First-principles data

compound	symmetry	system	method	remark	result
bridgmanite (magnesium metasilicate)	-	arsenic substitutional on oxygen (4-fold site), 1 in 24	HSE06	-	unit-cell parameter a 4.959 Å; b 7.186 Å; lattice parameter c 4.826 Å; average bond length at the dopant site (4 nearest neighbors) 2.294 Å; ΔV/V (per-atom volumes) 6.402 %
Sr2Pd3AgBi4	P-4m2, tetragonal	neutral interstitial silver, 30-atom cell, from the pure elements	PET-MAD-S 1.6 (machine-learned potential)	-	energy of formation 0.96 eV
O1-nickel dioxide	-	bromine substitutional on oxygen, 16.7% Br	LDA	doubtful: the moment doesn't fit the electron count, so bands are partly filled on this k-mesh	total spin moment ms of the cell 0.897 μB; maximum local spin moment 0.194 μB
CaPtAl	Pbcm, orthorhombic	neutral platinum-on-calcium antisite defect, 24-atom cell	BEEF-vdW	-	density of states within about 0.4 eV of the Fermi energy 0.434 states/eV per atom
Ti2Rh	I4/mmm	Ca substituting for Rh, 20% Ca	r²SCAN	-	density of states within about 0.4 eV of the Fermi energy 0.794 states/eV per atom
Ti2MoC2Si	P-6m2, hexagonal	neutral interstitial titanium, 48-atom cell, from the pure elements	r²SCAN-L	doubtful: it includes the strain energy of another functional's geometry	energy of formation 0.89 eV
Ac2SiBr2	P-3m1, trigonal	atomically thin sheet, 2 layers	HSE06+D3(BJ)	-	calculated Eg^dir 0.914 eV
TaNbMoAl9	Cm, monoclinic	neutral tantalum-on-aluminum antisite defect (next to 8 Al, 3 Mo and 1 Ta), 36-atom cell, from the pure elements	r²SCAN	-	energy of formation 1.89 eV
Y3CuAl5(10-10)	P-62m, hexagonal	12.0 Å film	HSE06	-	work function Φ 3.40 eV
Cu2TeSe3(010)	Cc, monoclinic	17.1 Å film	HSE12	-	EA 4.34 eV
NbRh(001)	P21/m, monoclinic	9.7 Å film	HSE06	doubtful: it includes the strain energy of another functional's geometry	γ_surf 2.33 J/m^2
rock-salt yttrium nitride	Fm-3m, cubic	lead substitutional on yttrium, 1 in 16	GGA-PBEsol	doubtful	substitutional energy 5.75 eV